Calculated properties

Compound; Case; Theory; Remark; Result
unsupported 7-cation-layer ZrO2 (-101) slab cleaved from the monoclinic P21/c phase; bare; HSE06 on r²SCAN+rVV10 geometries; "not checked against measurements; the k-mesh can miss a band edge"; Eea relative to the bulk conduction-band edge (mean of both sides) 2.12 eV
unsupported 5-cation-layer HfO2 (111) slab cleaved from the monoclinic P21/c phase; with 1 HCl taken up on each face per 49 Å² cell; r²SCAN+rVV10; "not checked against measurements; sensitive to the arrangement of H; the k-mesh can miss a band edge"; Eea relative to the bulk conduction-band edge (mean of both sides) 3.57 eV
vacuum-separated Hf0.5Zr0.5O2 (001) slab containing 6 cation planes and constructed from the non-centrosymmetric orthorhombic structure (space group Pca2_1); polar axis c, Hf and Zr in alternate planes, at +3% biaxial strain, with 1 × (OH⁻ added on the positive face and H⁺ added on the negative face) per 28 Å² cell; HSE06 on r²SCAN+rVV10 geometries; "not checked against measurements; sensitive to the arrangement of H; the k-mesh can miss a band edge"; "EA (bulk band edge, positive polar face) 1.92 eV; depth of the bulk conduction band minimum below the vacuum level of the negative polar face 1.16 eV"